First-principles data

Mo4Cu (space group I4/m) / rev-vdW-DF2 / near-Fermi-level density of states (DOS, window half-width ≈ 0.2 eV) 0.885 states/eV per atom
Ir4Cd4AlB (space group C2/m, No. 12), at the lattice parameters of Ir4In4AlB / r2SCAN meta-GGA / near-Fermi-level density of states (DOS, window half-width ≈ 0.2 eV) 0.330 states/eV per atom